First-principles data

With r2SCAN meta-GGA, we obtain for a (100)-oriented epsilon-Cu3Sb surface (Pmmn) (8.6 Å thick film) a vacuum work function of 4.45 eV.

In the lab, CdTe (F-43m) shows an electron affinity of 4.28 eV (p-type). With HSE06@PBE, we obtain for the (110) surface of zinc-blende CdTe (F-43m) (11.4 Å film) an E_vac − E_CBM of 3.58 eV.

Calculations on a film with its surfaces parallel to the (001) planes of Cu2Ti (approximately 9 Å thick, indexed in the unit cell of the ordered structure) with r2SCAN meta-GGA yield a vacuum work function of 4.65 eV.

With r2SCAN+rVV10, we obtain for a (11-20)-oriented NiCo2Si6 surface (P-3m1) (3.8 Å thick film) a vacuum work function of 4.82 eV.

Calculations on Hg3ZnS2Te2 (P3m1) with SevenNet-0 (machine-learned potential) yield a G_VRH of 9.59 GPa, a VRH Young's modulus of 26.63 GPa, a C11 of 51.44 GPa, a C12 of 33.62 GPa, a C13 of 31.15 GPa and a C33 of 66.00 GPa.

Calculations on the (110) surface of ZrPtSn (F-43m) (9.1 Å film) with r2SCAN meta-GGA yield a vacuum work function of 4.08 eV.

Calculations on CuTi2S4 (I41/amd) with GFN1-xTB (tight binding) yield an electronic DOS in a window of about ±0.4 eV centered on the Fermi energy of 1.013 states/eV per atom.

With LAK, we obtain for a freestanding sheet of Bi2Pb3Sb4Te12 an E_vac − E_VBM of 5.20 eV.

Calculations on a (11-20)-oriented Cd4SSeTe2 surface (R3m) (8.8 Å thick film) with HSE06 hybrid DFT yield an E_vac − E_VBM of 6.03 eV.

In the lab, SnO2 (P42/mnm) shows an ionisation energy of 8.6 eV. With DFT (PBE), we obtain for a (100)-oriented rutile SnO2 surface (4.8 Å thick film) an E_vac − E_VBM of 8.02 eV.

With DFT (PBE), we obtain for a (11-20)-oriented PdCo surface (R-3m) (9.2 Å thick film) a magnetization M of 1.08 μB per atom.

With DFT (PBEsol), we obtain for Sc4AlYN6 (Cm) (remark: doubtful: it includes the strain energy of another functional's geometry) an energy relative to the composition-weighted average of YSc2N3 and AlSc2N3 in their C2/m forms of 10.20 meV atom⁻¹.

Calculations on a freestanding sheet of GaInS2 (R3m) (thickness 1 layer) with DFT-LDA (remark: doubtful) yield an E_vac − E_VBM of 6.67 eV.

Calculations on Sn2Si3GeC4 (P3m1) with SevenNet-0 (machine-learned potential) yield an E_f of 0.25 eV atom⁻¹.

With optB86b-vdW, we obtain for a (010)-oriented SnGeTe2 surface (Cm) (8.6 Å thick film) an E_vac − E_CBM of 4.15 eV.

Calculations on Te substituting for Se in cubic CoSe2 (Pa-3) (12.5% Te) with DFT (PBE) yield an electronic DOS in a window of about ±0.4 eV centered on the Fermi energy of 0.597 states/eV per atom, a spin polarization ratio near the Fermi energy of 10.79 %, a total spin moment per cell of 2.85 μ_B and a highest spin magnetic moment among all atomic sites of 0.902 μ_B.

Calculations on Al2AgCuS4 (I-4) with DFT (PBE) yield a bulk modulus B0 of 72 GPa.

Experimentally, VO2 (P21/c) has a work function of 4.81 eV. Calculations on a (001) slab of VO2(R) (6.8 Å thick film) with WC yield a vacuum work function of 4.37 eV.

In the lab, Ga0.5In0.5As (alloy, F-43m) shows a band gap of 0.72 eV (polycrystal, 300 K, direct, n = 5e16 to 2.5e18 cm-3, photoconductivity). With HSE06 hybrid DFT, we obtain for a (11-20)-oriented CuPt-ordered InGaAs2 surface (4.2 Å thick film) a calculated band gap of 2.32 eV.

With optB88-vdW, we obtain for a Ta-on-Ti substitution in Au4Ti (I4/m) (25% Ta substitution) (remark: doubtful) an electronic DOS in a window of about ±0.4 eV centered on the Fermi energy of 0.554 states/eV per atom.

Calculations on In2SeS (P1) with PBE+D3(BJ) yield a calculated largest energy gap near the Fermi level of 0.487 eV and a calculated E_gap (HOMO-LUMO) of 0.487 eV.

With DFT (PBEsol), we obtain for K2SbNbO6 (P4/mmm) a lattice parameter a of 3.987 Å and a unit cell dimension c of 7.940 Å.

Calculations on a Ga-on-Sn substitution in SnGeSe4 (P-3m1) (1 out of 4) with SevenNet-0 (machine-learned potential) (remark: doubtful: it includes the strain energy of another functional's geometry) yield a substitutional energy of 0.30 eV.

As measured, NbC (Fm-3m) has a work function of 4.02 eV (298 K). With DFT (PBE), we obtain for a (110)-oriented cubic NbC surface (6.3 Å thick film) a vacuum work function of 3.93 eV.